DFT results

With DFT-r2SCAN, we obtain for the (210) surface plane of TaSbO<sub>5</sub> (P2/c) a surface energy σ of 1.2 J m⁻². With r2SCAN+rVV10, against HSE06's band edges, we obtain for interstitial H in B<sub>2</sub>F<sub>4</sub> (P2<sub>1</sub>/c) (remark: relaxed again to a b axis 12% shorter than its try's) a depth of the deepest CTL from the closest band edge of 3.16 eV, a donor transition level below the conduction band minimum of 3.36 eV, an acceptor ionization energy of 4.69 eV and an E<sub>f</sub>(H_i⁺, E<sub>F</sub> = E<sub>VBM</sub>) of -1.22 eV. Calculations on Hf3Ni3Sb4 (I-43d) with DFT-r2SCAN yield a density of 10.78 g/cm^3, an energy above the lowest-energy combination of other phases of 52 meV per atom and a cohesive energy per atom of 4.93 eV/atom. As measured, CoSbS (Pmn21) has a density of 6.87 g/cm³ (marcasite type, 298 K, ordered, mineral costibite, X-ray density). With DFT-r2SCAN, we obtain for costibite CoSbS a density of 6.91 g/cm^3, an energy above the lowest-energy combination of other phases of 11 meV per atom and a cohesive energy per atom of 3.74 eV/atom. With DFT-r2SCAN, we obtain for Cu7NiO4 (R-3m) a shear modulus G of 10 GPa and a Young modulus of 29 GPa. With r2SCAN+rVV10, we obtain for the (1-11) surface of SbAs7O20 (P1) (remark: may be polar) a surface energy σ of 1.2 J m⁻². With DFT-HSE06, we obtain for Zn<sub>9</sub>GeF<sub>20</sub> (C2/m) a cell volume per atom of 12 A^3/atom. With DFT-HSE06, we obtain for RbCu<sub>9</sub>HgMnSb<sub>4</sub>S<sub>13</sub> (P1) a maximum on-site magnetic moment of 4.25 μ_B and a saturation magnetization of 0.09 T.